Calculated properties

| formula | symmetry | system | method | result |
|---|---|---|---|---|
| trigonal ZnS (zinc(II) sulfide) | No. 156 | -2.4% (11-20) biaxial strain, out-of-plane dimension fixed | DFT (r2SCAN) | mean distance to the closest neighbouring atom 2.291 Å; minimum distance from S to its nearest neighbors 2.287 Å; maximum first-shell S–neighbour separation r_max 2.302 Å |
| monoclinic La4SiGeBr4 | No. 10 | strained +1.2% in shear between [100] and [010] | HSE06+D3 | mean distance to the closest neighbouring atom 3.061 Å; minimum distance from La to its nearest neighbors 3.043 Å; maximum first-shell La–neighbour separation r_max 3.095 Å |
| tetragonal Cd2SnGeAs4 | No. 121 | strained +3% in shear between [110] and [001] | DFT (r2SCAN) | mean distance to the closest neighbouring atom 2.527 Å; minimum distance from As to its nearest neighbors 2.455 Å; maximum first-shell As–neighbour separation r_max 2.677 Å |
| CoSn2 | I4/mcm | -2.25% uniaxial strain along [001], other dimensions held | DFT (r2SCAN) | mean distance to the closest neighbouring atom 2.687 Å; minimum distance from Co to its nearest neighbors 2.655 Å; maximum first-shell Co–neighbour separation r_max 2.703 Å |
| tetragonal Fe5BGe2 | No. 140 | constrained to the Fe5BSi2 lattice | DFT (r2SCAN) | mean distance to the closest neighbouring atom 2.212 Å; mean distance between the germanium site and the 10 closest atoms 2.451 Å |
| Sc2NbVO8 | I-4m2 | on the lattice of Y2NbVO8 | hybrid DFT (HSE06) | mean distance to the closest neighbouring atom 1.868 Å; mean distance between the scandium site and the 8 closest atoms 2.380 Å |
| tetragonal CaRuO4 | No. 141 | -3% (001) biaxial strain, out-of-plane dimension fixed | DFT (r2SCAN) | mean distance to the closest neighbouring atom 1.849 Å; minimum distance from Ru to its nearest neighbors 1.761 Å; maximum first-shell Ru–neighbour separation r_max 1.761 Å |
| orthorhombic Lu2ZnGe2 | No. 71 | constrained to the Lu2ZnSi2 lattice | DFT (r2SCAN) | mean distance to the closest neighbouring atom 2.652 Å; mean distance between the germanium site and the 3 closest atoms 2.503 Å |
| tetragonal FeCo4Sn5 | No. 123 | constrained to the FeCo4Ga5 lattice | DFT (r2SCAN) | mean distance to the closest neighbouring atom 2.488 Å; mean distance between the tin site and the 8 closest atoms 2.490 Å |
| fluorite americium dioxide | - | +2.25% (001) biaxial strain, out-of-plane dimension fixed | DFT-PBEsol | mean distance to the closest neighbouring atom 2.342 Å; minimum distance from O to its nearest neighbors 2.342 Å; maximum first-shell O–neighbour separation r_max 2.342 Å |
| β′-CuZn | - | +1.5% (111) biaxial strain, out-of-plane dimension fixed | DFT-PBEsol | mean distance to the closest neighbouring atom 2.523 Å; minimum distance from Cu to its nearest neighbors 2.523 Å; maximum first-shell Cu–neighbour separation r_max 2.557 Å |
| tetragonal Rb2ZnSnTe4 | No. 121 | constrained to the Rb2CdSnTe4 lattice | DFT-PBEsol | mean distance to the closest neighbouring atom 2.966 Å; mean distance between the zinc site and the 4 closest atoms 2.720 Å |